DFT results

TiZrHfS2Se4 (P-1) by r2SCAN+D3(BJ) → energy of mixing ΔE_mix (reference states: Hf2TiS2Se4 and Zr2TiS2Se4, both in space group C2/m) 0.117 meV per atom
Hf3ZrTi2S4Se8 (P1) by r2SCAN+D3(BJ) → energy of mixing ΔE_mix (reference states: Hf2TiS2Se4 and Zr2TiS2Se4, both in space group C2/m) 0.111 meV per atom